I trapped at a vacancy of Ti in TiAl3 in I4/mmm (I next to 3 Ti and 9 Al, one Al atom moved from its own site to a site of Ti) was studied in r2SCAN meta-GGA (remark: rough, from a coarse k-mesh), where its V<sub>rel</sub> equals 11.9 Å3. The band of the Mo-O stretch of OH bonded to two La and Mo (one mode per cell) at the reacting site after the step O-H* + MoO2Cl2 → O-MoO2Cl* + HCl on hydroxylated hexagonal La<sub>2</sub>O<sub>3</sub>(0001) at a coverage of 10.0 OH per nm² (1.2 nm² surface cell) was studied in rev-vdW-DF2 (remark: not checked against measurements; one of several forms of this termination; the product may have lower forms), where its surface-normal component of the infrared intensity per cell equals 0.9 km/mol. Within B2GP-PLYP-D3(BJ)//ωB97X-D3(BJ), gaseous NbF5(NCMe) (name: (acetonitrile)pentafluoroniobium) (remark: not checked against measurements; the ion may have a lower form) is found to have an adiabatic electron affinity EA_ad (anion fragments into a weakly bound complex) of 1.46 eV. The (Ga<sub>Zr</sub> + N<sub>O</sub>) complex in monoclinic ZrO<sub>2</sub> (charge +3, spin 1/2, on the O site with 3 Zr at a mean 2.09 Å, about C1 symmetry, nucleus: Zr with 7 O at 2.03 to 2.43 Å, 3.44 Å from the atom with the most spin) was studied in PBEsol on HSE06 geometries (remark: the isotropic part lacks core polarization), where its axial hyperfine parameter b of ⁹¹Zr (defined by A∥ = a + 2b) equals -1.32 MHz. Within PBEsol on rescaled r2SCAN geometries, an unsupported (11-20) film with a thickness of 1.43 nm, made of Cu<sub>2</sub>Al<sub>3</sub> in P-3m1, #164 (thickness of 7 atomic planes) is found to have a N(E<sub>F</sub>) of 0.257 states/(eV atom). Within r2SCAN on r2SCAN+rVV10 geometries, an F atom (bonded to C; one of 3 alike) of intact adsorbed CF3COOH on bare W(110) (coverage 0.88 per nm²) is found to have a ground-state Bader charge of F of -0.67 e, a q<sub>Bader</sub>(F) with the core hole (hole charge included) of 0.05 e, an adsorbate's uptake of Bader electrons in response to core ionisation (overstates the charge transfer) of 0.36 and a CLS_max − CLS_min for F 1s over like atoms (initial state) of 0.09 eV. Ti on Hf's site next to Zr on Hf's site in HfO2 in Pca21 (charge -2, spin 1, about C1 symmetry, nucleus: Ti with 7 O at 2.15 to 2.40 Å, part of the defect and with the most spin) was studied in DD-PBE0 on HSE06 geometries (remark: the electron may be partly the host's own), where its net unpaired spin inside the atomic Voronoi polyhedron equals 1.637 electrons. the reaction Ni(dmap)2(g) + 3 SiH2I2(g) → NiSi(s) + 2 SiI3OCH(CH2N(CH3)2)(CH3)(g) + 3 H2(g) (dmap: 1-dimethylamino-2-propoxide) was studied in CCSD(T) with measured sublimation enthalpies and rev-vdW-DF2's formation energy of the solid, where its enthalpy of reaction at 298 K equals -3.47 eV. Within HSE06-D3(BJ)//r2SCAN+rVV10, the ligand transfer F* + AlCl(CH3)2 → Cl* + AlF(CH3)2, which hands Cl to a top Ga atom (originally bonded to 5 F; already with 1 Cl in place of as many F) on GaF<sub>3</sub>(01-12) at its fivefold site (2.01 nm² supercell) (remark: not checked against measurements; other bonds change too; the ligand ends on another atom) is found to have a reaction energy from the separated reactants to the separated products of -0.68 eV. The reaction F(g) → F(surface) on initially bare Ag(100), after adsorbing 0.8 F per nm² (1.33 nm² cell) was studied in r2SCAN+rVV10 (remark: this method missed its lab check), where its average reaction energy from zero to this coverage equals -3.91 eV. Within PBEsol ΔSCF on r2SCAN geometries, the (Si<sub>In</sub> + Ti<sub>In</sub>) complex in c-In<sub>2</sub>O<sub>3</sub> (charge +2, on the In site with 6 O at 2.13 to 2.23 Å, atom: O with 1 Si at 1.69 Å and 2 In at 2.33 to 2.47 Å, 1.7 Å from the defect) (remark: such values missed their lab check) is found to have a change in oxygen 1s binding energy from its perfect-crystal value of 1.04 eV. Within RPBE on r2SCAN geometries, a Na<sub>i</sub> center in Mo<sub>2</sub>N in I4<sub>1</sub>/amd, #141 (remark: not checked against measurements; the host's order may not be its lowest; the perfect host can distort, which makes this less sure) is found to have a dissolution energy of Na, referenced to bulk Na of 6.20 eV.